When the (110) HfPdAgIn surface in #216 (film thickness 7.0 Å) is calculated with HSE06 hybrid DFT, the work function is 4.34 eV. We ran HSE06 hybrid DFT on the (010) Ga₃Al₂NP₄ surface in #8 (film thickness 5.6 Å) and found that its calculated band gap is 1.45 eV. We ran HSE06 hybrid DFT on the (100) BaSrPtO₃ surface in #12 (film thickness 6.5 Å) and found that its calculated band gap is 1.98 eV. When Sr₃Pd₄Sb₄ in #47 is calculated with r2SCAN meta-GGA, the density of states within about 0.4 eV of the Fermi level is 0.304 states/eV per atom. When the v_Sb× defect (site 1 of 8) in In₃GaAl₄Sb₈ in #6 (32-atom simulation cell) is calculated with r²SCAN+D4, the calculated gap between filled and empty levels is 0.000 eV. When CaMgAu2 in R-3m is calculated with GGA-PBEsol, the density of states within about 0.2 eV of the Fermi level is 0.458 states/eV per atom and the mean Fermi velocity is 7.553 10⁵ m/s. When the (100) ZrMn₂B₂ surface in #139 (film thickness 6.7 Å) is calculated with HISS, the density of states within about 0.2 eV of the Fermi level is 0.322 states/eV per atom, the spin polarisation near the Fermi level is -8.11 % and the largest spin moment on one atom is 4.075 μB. When the (100) D022 MoNi₃ surface (film thickness 5.3 Å) is calculated with HSE06 hybrid DFT, the density of states within about 0.2 eV of the Fermi level is 0.600 states/eV per atom. We ran v2-sregTM on the Zr_Pd× defect in ZrPd₂ in #139 (27-atom simulation cell) and found that its density of states within about 0.4 eV of the Fermi level is 0.567 states/eV per atom. We ran r2SCAN meta-GGA on the (010) surface of Bi2InO4F in C2/m (3.4 Å film) and found that its electron affinity is 2.90 eV. We ran HSE06 hybrid DFT on CaBiO₂Cl in #11 and found that its calculated band gap is 4.72 eV. We ran r2SCAN meta-GGA on the (110) surface of TiNbV in P4/nmm (4.5 Å film) and found that its density of states within about 0.2 eV of the Fermi level is 1.570 states/eV per atom.